According to r2SCAN+D3(BJ), arsenic dioxide (AsO2) (space group No. 4) has a mean first-shell distance at the O site of 1.695 angstrom.
According to r2SCAN+D3(BJ), VO4 (space group No. 15) has a mean first-shell distance at the O site of 1.432 angstrom.